DFT results

compound	space group	case	method	remark	lowest principal value of the elastic dipole difference, saddle point minus orientation-averaged ground state (positive = expansive) [eV]	middle eigenvalue of ΔP = P_saddle − ⟨P_ground state⟩, with ⟨ ⟩ the average over orientations (positive for lattice expansion) [eV]	largest eigenvalue of ΔP_ij = P_ij(saddle) − ⟨P_ij(ground state)⟩ averaged over orientations (positive for lattice expansion) [eV]
Si	-	Cl diffusing interstitially, path: the lowest for long-range travel, charge +1	DD-r²SCAN	the same calculation in r2SCAN missed its lab check	-3.8	0.3	8.7
ferroelectric orthorhombic HfO2	-	Fe diffusing interstitially, path: the lowest for long-range travel along one line, charge 0	HSE06	the supercell may bias an open shell's anisotropy; not checked against measurements	-4.8	-0.9	15.0
monoclinic ZrO2	P21/c	C migration by the vacancy mechanism, path: the lowest for long-range travel along one line, on O's site, paired with a vacancy of O, charge 0	r2SCAN	not checked against measurements	-11.0	15.0	18.9
rutile GeO2	-	Mn diffusing interstitially, path: the lowest for long-range travel along one line, charge +3	r2SCAN	the supercell may bias an open shell's anisotropy; not checked against measurements	-2.1	2.7	2.7
theta-Al2O3	C2/m	H diffusing interstitially, path: the lowest for long-range travel along one line, charge -1	r2SCAN	not checked against measurements	-9.1	4.0	10.2
cubic diamond (C)	-	Al diffusing interstitially, path: the lowest for long-range travel, charge +1	HSE06	the same calculation in r2SCAN missed its lab check	-29.6	3.5	36.8
GaAs	-	Al diffusing interstitially, path: the lowest for long-range travel, charge +1	PBEsol	a rival form or path lies close; the same calculation in r2SCAN missed its lab check	-0.7	-0.7	8.0
Rh	Fm-3m	Nb migration by the vacancy mechanism, path: the lowest for long-range travel, on Rh's site, paired with a vacancy of Rh	RPBE	a rival form or path lies close; the same calculation in PBEsol missed its lab check	-1.5	3.0	12.7
zinc-blende Si0.5Ge0.5	-	Cr diffusing interstitially, an ordered alloy, path: the lowest for long-range travel, charge +1	HSE06	a rival form or path lies close; not checked against measurements	-0.1	4.1	4.1
C54-TiSi2	-	He diffusing interstitially, path: the lowest for long-range travel	RPBE	a rival form or path lies close; not checked against measurements	-2.8	1.6	4.9
Al	-	Vac_{Al}-mediated Ag_{Al} diffusion, path: the lowest for long-range travel	r2SCAN	the same calculation in PBEsol missed its lab check	0.4	0.6	5.5
AlN	-	Co diffusing interstitially, path: the lowest for long-range travel within one plane, charge +1	PBEsol	the supercell may bias an open shell's anisotropy; not checked against measurements	3.0	3.6	17.4
bixbyite In2O3	Ia-3	F migration by the vacancy mechanism, path: the lowest for long-range travel, on O's site, paired with a vacancy of O, charge +3	r2SCAN	the pair may not be bound; a rival form or path lies close; not checked against measurements	-1.8	5.0	6.6
Ge	-	Ru diffusing interstitially, path: the lowest for long-range travel, charge 0	DD-r²SCAN	the same calculation in r2SCAN missed its lab check	1.8	2.9	5.8
rutile SnO2	P42/mnm	Co diffusing interstitially, path: the lowest for long-range travel along one line, charge +2	HSE06	the supercell may bias an open shell's anisotropy; not checked against measurements	2.0	2.0	2.9
4H-SiC	P63mc	Ti migration by the interstitial mechanism, path: the lowest for long-range travel within one plane, charge +2	PBEsol	the supercell may bias an open shell's anisotropy; not checked against measurements	-9.8	0.5	22.9